At the r2SCAN meta-GGA level, Ba3InRh2O9 (P63/mmc, hexagonal) (remark: elastically unstable) shows a volumetric mass density of 6.88 g/cm³. According to r2SCAN+rVV10, lead fluoroberyllate (Pnma, orthorhombic) has a volumetric mass density of 5.95 g/cm³. According to r2SCAN+rVV10, MFM-300(V(III)) (C16H8O10V2) has a volumetric mass density of 1.11 g/cm³. According to r2SCAN meta-GGA, Pb7Cl2F12 (P-6, hexagonal) has a volumetric mass density of 8.03 g/cm³. In the lab, it shows a density of 8.19 g/cm³ (single crystal, measured density). At the r2SCAN meta-GGA level, Zn2Ga4Al (R-3m, rhombohedral) shows a volumetric mass density of 6.11 g/cm³. According to r2SCAN+U, Na3SmMn3O3(AsO4)3 (P63/m, hexagonal) has a volumetric mass density of 4.39 g/cm³. According to r2SCAN meta-GGA, VAl14 (P42/mnm, tetragonal) has a volumetric mass density of 2.99 g/cm³. According to r2SCAN+rVV10, phosphorus (Pmna, orthorhombic) (remark: elastically unstable) has a volumetric mass density of 2.46 g/cm³. Measurements on P (phase not stated) find a density of 1.82 g/cm³ (300 K).